Computed values

At the DFT-r2SCAN level, K2AuSb in Cmcm shows an E_form of -0.62 eV per atom. According to DFT-r2SCAN, a Ta₂V₂C₃(10-17) slab in R-3m, No. 166 has an electron work function of 3.91 eV.